| compound | system | theory | remark | surface formation energy (mean of both faces, relative to the crystal and free H2O at 0 K) [J/m²] | ΔE_ads per H₂O vs. the bare slab (exothermic if negative) [eV] |
|---|---|---|---|---|---|
| self-supporting (100)-cut sheet of orthorhombic HfO₂ (polar space group Pmn2_1, No. 31) made up of 8 layers of cations | orientation given for a 3.4 × 5.1 × 3.8 Å bulk cell, each surface carrying 2 adsorbed H₂O per 39 Å² | r²SCAN+rVV10 | this method missed its lab check | 0.4 | -2.145 |